Computed values

According to HSE06 ΔSCF on r²SCAN geometries, O on C's site next to Sc on Si's site in 4H-SiC [P63mc] (4H polytype, charge +1, on the C site with 4 Si at 1.88 to 1.90 Å and the Si site with 4 C at 1.88 to 1.89 Å, atom: Sc with 4 C at 2.09 to 2.93 Å and 1 O at 2.12 Å, part of the defect) (remark: such values missed their lab check, which had only other elements) has a core-level Sc 2p binding-energy shift (relative to Sc on Si's site at charge -1) of 1.59 eV.
According to HSE06 hybrid DFT, substitutional S on the O site in m-zirconium(IV) oxide (charge +3, spin 1/2, on the O site with 3 Zr at a mean 2.09 Å, about C1 symmetry, nucleus: O with 1 S at 1.64 Å and 3 Zr at 2.25 to 2.38 Å, 1.64 Å from the atom with the most spin) (remark: this charge is never the stable one) has a net p spin on the atom (in its PAW sphere) of 0.084 electrons.
According to DD-r²SCAN, a defect pair of substitutional Ta on the Hf site and substitutional Si on the Hf site in hafnium zirconate [Pc] (an ordered alloy, in its lowest form at each charge) (remark: not checked against measurements) has a lowest principal value of the elastic dipole (positive if it expands the crystal) (charge +1, Fermi level at the valence band top) of -15.3 eV, a middle principal value of the elastic dipole (positive if it expands the crystal) (charge +1, Fermi level at the valence band top) of -3.2 eV and a highest principal value of the elastic dipole (positive if it expands the crystal) (charge +1, Fermi level at the valence band top) of 7.4 eV.
According to rev-vdW-DF2, the band of the bend of OH bonded to Si (mixed with the rock of CH3 bonded to Si; 2 modes per cell) on (101) face of α-cristobalite SiO2 bearing 2.4 –OSi(CH3)3 and 2.4 –OH groups per square nanometer (1.6 nm² cell) (remark: such values missed their lab check in r2SCAN+rVV10; one of several forms of this termination; less sure, as it couples to atoms that were held) has a harmonic wavenumber (intensity-weighted mean) of 829 cm-1.
At the r²SCAN+rVV10 level, a single Mn adatom at a B step (with a triangular microfacet) of Ag(111) shows a distance to the nearest Ag atom (at the step's foot) of 2.68 Å, a Bader charge (at the step's foot) of 0.65 e and a magnitude of its Hirshfeld spin moment (at the step's foot) of 4.83 μB.
At the HSE06 hybrid DFT level, tetragonal P42/nmc Hf0.5Zr0.5O2 with Tm substituting 12.5% of the cation sites and charge-compensating vacancies on 3.12% of the O sites (stress-free, one quasi-random Hf14Zr14Tm4O62 cell) (remark: not checked against measurements; the tetragonal cell is distorted, and is tetragonal only on average; 4f levels left out) shows a calculated band gap (counting any defect levels) of 5.64 eV.
At the HSE06 hybrid DFT level, C on O's site next to Nb on Hf's site in monoclinic HfO2 [P21/c] (charge -2, spin 1/2, on the O site with 4 Hf at a mean 2.20 Å, about C1 symmetry, nucleus: O with 3 Hf at 2.12 to 2.22 Å and 1 Nb at 2.22 Å, 2.22 Å from the atom with the most spin) shows an isotropic ¹⁷O hyperfine coupling a of -3.06 MHz, an axial ¹⁷O hyperfine coupling b (A∥ = a + 2b) of -3.87 MHz, a quadrupole coupling eQVzz/h of ¹⁷O of -0.87 MHz, a field-gradient asymmetry η of 0.77, a net spin on the atom (in its Voronoi cell) of 0.035 electrons and a net p spin on the atom (in its PAW sphere) of 0.008 electrons.
According to r2SCAN meta-GGA, P-4m2 InAlP2 doped with 1.4×10²¹ cm⁻³ Be (12.5% of the In sites) (ordered alloy, periodic array of neutral dopants, at the undoped r2SCAN lattice, no spin-orbit coupling) (remark: not checked against measurements) has an energy of the conduction valley at 0.21 of the way from Γ to Z relative to the band edge (undoped host) of 0.133 eV, a change on doping in the energy of the conduction valley at 0.21 of the way from Γ to Z relative to the band edge of -0.026 eV, an energy of the conduction valley at R relative to the band edge (undoped host) of 0.264 eV and a change on doping in the energy of the conduction valley at R relative to the band edge of -0.014 eV.
According to HSE06 hybrid DFT, a defect pair of B on the N site and substitutional Al on the B site in h-boron nitride (at the measured lattice, charge +1, spin 1/2, about Cs symmetry, nucleus: N with 3 B at 1.45 Å, 3.15 Å from the atom with the most spin, mean of 2 alike) has an isotropic ¹⁴N hyperfine coupling a of 2.79 MHz, an axial ¹⁴N hyperfine coupling b (A∥ = a + 2b) of 1.17 MHz, a quadrupole coupling eQVzz/h of ¹⁴N of 0.05 MHz, a net spin on the atom (in its Voronoi cell) of 0.021 electrons, a net s spin on the atom (in its PAW sphere) of 0.001 electrons and a net p spin on the atom (in its PAW sphere) of 0.013 electrons.
According to HSE06 hybrid DFT, Sr on In's site in In3AlAs4 [P-43m] (an ordered alloy) has a distance from the Sr atom to its nearest neighbour, As (charge +1) of 2.91 Å, a displacement of the Sr atom from the lattice site (charge +1) of 0.82 Å, a distance from the Sr atom to its nearest neighbour, As (charge 0) of 2.89 Å and a displacement of the Sr atom from the lattice site (charge 0) of 0.51 Å.
At the ωB97X-D3(BJ) level, the gas-phase TS for protolytic formation of Mo(NH2)2Cl3 from Mo(NH2)Cl4 and NH3 with release of HCl (doublet path) shows a magnitude of the imaginary frequency of 187 cm-1, a total Hirshfeld charge on the first reactant's atoms of -0.01 e and a net spin population on the first reactant's atoms of 0.99.
At the DD-RSH-CAM level, substitutional Be on the Ge site in Ge4Se3S [P-1] (an ordered alloy, on the 2i site with 1 S + 2 Se neighbours at a mean 2.53 Å) (remark: a lower state may be missing) shows an only stable charge of 0.00 e.
According to PBEsol ΔSCF on r²SCAN+rVV10 geometries, a surface Al atom (bonded to 3 O and Cl, and to N of the adsorbate; 1.9 Å below the adsorbate-free surface's top heavy atom) beside the adsorbed product of the step O-H* + SiH2(NEt2)2 → O-SiH2(NEt2)* + HNEt2 on chlorinated α-Al2O3(0001), with 5.1 terminal Cl and 5.1 bridging OH per nm² (coverage 0.73 per nm²) (remark: its lab check passed, but had no case like this; its calibration, in a metal, may not carry over; the product may have lower forms) has a core-level Al 2p3/2 binding energy (from the vacuum level of the adsorbate-free surface, calibrated to one measured line) of 80.69 eV.
According to HSE06 hybrid DFT, Cl interstitial migration in alpha-quartz germanium(IV) oxide [P3_121] (path: the lowest for long-range travel along one line, charge +1) (remark: not checked against measurements) has a lowest principal value of the saddle's elastic dipole less the ground state's orientation average (positive if it expands the crystal) of -1.4 eV, a middle principal value of the saddle's elastic dipole less the ground state's orientation average (positive if it expands the crystal) of 3.5 eV and a highest principal value of the saddle's elastic dipole less the ground state's orientation average (positive if it expands the crystal) of 5.4 eV.
At the r²SCAN with semicore states level, a Ga atom (bonded to 5 O at 1.85 to 2.23 Å) in a-In–Ga–Zn–O with cation ratio In:Ga:Zn = 2:3:1 (defect-free, quenched sample 6) (remark: such values missed their lab check; a learned potential made the glass) shows a quadrupole coupling C_Q of ⁷¹Ga of -22.4 MHz.
At the rev-vdW-DF2 on r²SCAN+rVV10 geometries level, one Br atom on unsupported pristine monolayer MoS2 in the 1H phase (remark: barely checked against measurements) shows a binding energy (at its deepest site, against the free atom, positive if bound) of 0.83 eV and an energy relative to ½ Br2 (at its deepest site) of 0.41 eV.